{"compound": "silanol-terminated SiO2(101) in the α-cristobalite structure, αOH = 4.9 OH/nm² (single silanols only)", "system": "reaction O-WF5* + H2O → O-WF4(OH)* + HF (co-reactant's ligand exchange; following O-H* + WF6 → O-WF5* + HF; the grafted W is bonded to one O of the surface), 1.63 nm² simulation cell", "method": "ωB97M-V//r²SCAN+rVV10", "remark": "not checked against measurements", "adsorption energy before reaction, E(adsorbed) − E(separated) [eV]": -0.68, "reaction energy with both reactants and products at infinite separation [eV]": 0.10, "reaction energy from separated reactants to separated products, best site found [eV]": -0.05, "energy change from separated reactants to products still adsorbed on the surface [eV]": 0.18, "desorption energy of the volatile product [eV]": -0.08}
{"compound": "Si(110), with one H on each top Si atom", "system": "etch step H2O2(g) → H2O (near the surface, with no covalent bond to it) + O (on the site's own Si and its neighbour Si), with the surface's Si-Si (the named bond) parted (the first reaction of H2O2 near the Si-Si chain bond of (*Si)(*SiH)SiF2; once the site has reacted with 1 HF), 1.25 nm² cell", "method": "HSE06-D3(BJ)//r²SCAN+rVV10 with a CCSD(T) cluster correction", "remark": "not checked against measurements", "E_ads = E(surface + reactant) − E(surface) − E(reactant) [eV]": -0.29, "ΔE_rxn from isolated reactants to product [eV]": -5.79}
{"compound": "2×1-reconstructed clean Si(001)", "system": "reaction AsH2C(CH3)3(g) → AsHC(CH3)3* + H* (dissociative adsorption) at the two atoms of one dimer (bare Ge and bare Ge), 2.36 nm² simulation cell", "method": "rev-vdW-DF2//r²SCAN+rVV10", "remark": "not checked against measurements", "adsorption energy before reaction, E(adsorbed) − E(separated) [eV]": -1.22, "energy of reaction, from isolated reactants to product [eV]": -1.64}
{"compound": "H-passivated AlN(0001) (2×2) surface with N adatoms", "system": "reaction SiH4(g) + H* → SiH3* + H2(g) (exchange with a surface group; the molecule's H atom bonds to the surface group's H atom, and the rest of the molecule stays on the surface) at a surface N adatom, 1.00 nm² simulation cell", "method": "ωB97M-V//r²SCAN+rVV10", "remark": "not checked against measurements", "adsorption energy before reaction, E(adsorbed) − E(separated) [eV]": -0.30}
{"compound": "H-covered Ge(111) with one adatom bound to each topmost Ge", "system": "etch step (*Ge)SiHF2 + HF(g) → *GeH + SiHF3(g) (HF breaking the last Si-Ge back bond), lateral cell size: 1.25 nm²", "method": "r²SCAN+rVV10", "remark": "not checked against measurements", "E_ads = E(surface + reactant) − E(surface) − E(reactant) [eV]": -0.27, "E_rxn (non-interacting products minus non-interacting reactants) [eV]": -1.30, "relative energy of the adsorbed product state (separated reactants = 0) [eV]": -1.47, "E_des of the gaseous product [eV]": 0.17}
{"compound": "bare (001) surface of monoclinic HfO2", "system": "etch step *HfF2 + HF(g) → *HfF2-F + H (on 1 O) (HF splitting its H-F bond; once the site has reacted with 2 HF), in-plane supercell area: 1.06 nm2", "method": "rev-vdW-DF2//r²SCAN+rVV10", "remark": "not checked against measurements; the surface is metastable, as it has a lower form", "E_ads of the reactant prior to reaction (more negative = stronger binding) [eV]": -0.48}
{"compound": "β-Si3N4(0001) surface with 6.0 NH2 groups and 6.0 NH groups per nm²", "system": "etch step (*N)2(*NH)SnF + H2O(g) → (*N)2SnF(OH)···*NH2 (H2O adding across the Sn-N back bond (to *NH); Sn in place of the reacting Si atom), lateral cell size: 1.50 nm²", "method": "HSE06-D3(BJ)//r²SCAN+rVV10", "remark": "not checked against measurements", "E_ads = E(surface + reactant) − E(surface) − E(reactant) [eV]": -0.41, "ΔE_rxn from isolated reactants to product [eV]": -0.75}
{"compound": "hydroxylated β-Ga2O3 substrate, (010) face, OH site density 5.8 nm^-2 (terminal) and 5.8 nm^-2 (bridging)", "system": "reaction O-GaEt2* + H2O → O-GaEt(OH)* + C2H6 (co-reactant's ligand exchange; following O-H* + GaEt3 → O-GaEt2* + C2H6; the grafted Ga is bonded to one O and one OH of the surface), 1.37 nm² simulation cell", "method": "HSE06-D3(BJ)//r²SCAN+rVV10", "remark": "not checked against measurements", "adsorption energy before reaction, E(adsorbed) − E(separated) [eV]": -0.77, "reaction energy with both reactants and products at infinite separation [eV]": -1.03, "reaction energy from separated reactants to separated products, best site found [eV]": -1.62, "energy change from separated reactants to products still adsorbed on the surface [eV]": -1.22, "desorption energy of the volatile product [eV]": 0.19}
{"compound": "GaAs(110) with OH on every surface Ga and H on every surface As, one per atom", "system": "reaction O-H* + HfCl4 → O-HfCl3* + HCl (first ligand exchange), 1.35 nm² simulation cell", "method": "rev-vdW-DF2//r²SCAN+rVV10", "remark": "not checked against measurements", "adsorption energy before reaction, E(adsorbed) − E(separated) [eV]": -1.46, "reaction energy with both reactants and products at infinite separation [eV]": -0.81, "energy change from separated reactants to products still adsorbed on the surface [eV]": -0.97, "desorption energy of the volatile product [eV]": 0.17}
{"compound": "H-precovered 4H-SiC(0001) surface with bilayer steps, bare only where the reaction needs open sites", "system": "reaction PH3(g) → PH2* + H* (dissociative adsorption; PH2 goes to the Si atom and H to the C atom) at an atom of a step's edge and the lower terrace's nearest (bare C and bare Si), 2.62 nm² simulation cell", "method": "rev-vdW-DF2//r²SCAN+rVV10", "remark": "not checked against measurements", "adsorption energy before reaction, E(adsorbed) − E(separated) [eV]": -1.47, "energy of reaction, from isolated reactants to product [eV]": -3.50}